Calculated properties

Task: estimate the r²SCAN result for a (10-10) film of GdPdSb (about 8 Å thick, with Au for the outermost Pd).
Answer: work function 4.68 eV

Task: estimate the rMS-RPBEl result for Pb_{Mg} in tetragonal CuIrMg4 [I422] (1 in 32).
Answer: density of states within about 0.4 eV of the Fermi level 0.312 states/eV per atom

Q: What does HISS give for a (010)-oriented surface of orthorhombic CoNbP [Pnma] (5.4 Å film)?
A: The work function is 4.46 eV.

Q: What does HSEsol give for Zr2V3Mn [R-3m]?
A: The density of states within about 0.4 eV of the Fermi level is 0.797 states/eV per atom.

Q: What does r²SCAN give for As_{P}⁰ in tetragonal AlAsInP [P-4m2] (32-atom cell, from the pure elements)?
A: The formation energy is 0.10 eV.

Q: What does TM give for tetragonal SiTi2 [I4/mcm]?
A: The calculated band gap is 0.00 eV.

Task: estimate the GGA-PBEsol result for a (100)-oriented surface of monoclinic EuKO3Pd [C2/m] (6.3 Å film).
Answer: calculated band gap 0.00 eV

Q: What does PET-OMat-S (machine-learned potential) give for monoclinic Fe5GaIr6 [C2/m] (remark: not the ground state)?
A: The elastic Debye temperature is 445.4 K.